At the r2SCAN level, an O vacancy near the interface of HfO2/SiO2 on the (001) surface of Si (a-HfO2 region, 0.1 Å from interface 3 (second interface of SiO2 with HfO2), 2-fold Hf, 1-fold Si coordinated) (remark: one site in one model; one charge is only metastable; a lower structure may be missing; the same calculation in HSE06 missed its lab check) shows a defect level (+2/0) above EV of silicon of -0.21 eV. At the TASK level, C_Si–H complex near the SiO2/Si(001) interface (model 3) (distance from interface 1 into the Si: 3.6 Å) (remark: one site in one model; one charge is only metastable; the same calculation in HSE06 missed its lab check) shows a defect level (+1/0) above EV of silicon of -0.30 eV.